DFT results

- rhombohedral Al2PSb (#160), neutral aluminum monovacancy (V_{Al}) (next to 1 P and 3 Sb), 28-atom supercell: PBE (remark: doubtful) net spin magnetisation per cell 0.245 μ_B, largest local spin magnetic moment μ_spin 0.019 μ_B
- cubic Ge3N4 (#220), neutral germanium monovacancy (V_{Ge}), 28-atom supercell: LDA net spin magnetisation per cell 4 μ_B, largest local spin magnetic moment μ_spin 0.737 μ_B
- wurtzite MgTe, substitutional phosphorus on the tellurium site (P_{Te}), 5.56% P doping, -0.75% biaxial strain in the (0001) plane: WC (remark: doubtful) net spin magnetisation per cell 0.232 μ_B, largest local spin magnetic moment μ_spin 0.075 μ_B
- tetragonal Na2BrF (#123), substitutional sulfur on the bromine site (S_{Br}), 1-in-8 replacement: TPSS net spin magnetisation per cell 1 μ_B, largest local spin magnetic moment μ_spin 0.590 μ_B
- YN (P63/mmc), neutral Y vacancy, 48-atom cell: HSE06 (remark: doubtful) net spin magnetisation per cell 1 μ_B
- trigonal WMoS2Te2 (#156), substitutional chlorine on the sulfur site (Cl_{S}) (site 4 of 4), with 8.33% chlorine: PBE+D3(BJ) (remark: doubtful) net spin magnetisation per cell 0.476 μ_B, largest local spin magnetic moment μ_spin 0.071 μ_B
- rhombohedral BiFeO3, substitutional manganese on the iron site (Mn_{Fe}), 1-in-6 replacement: PBE net spin magnetisation per cell 1 μ_B, largest local spin magnetic moment μ_spin 3.888 μ_B
- monoclinic In4GaAs5 (#8), neutral indium monovacancy (V_{In}) (site 2 of 4), 30-atom supercell: PBEsol (remark: doubtful: the moment doesn't fit the electron count, so bands are partly filled on this k-mesh) net spin magnetisation per cell 0.717 μ_B, largest local spin magnetic moment μ_spin 0.059 μ_B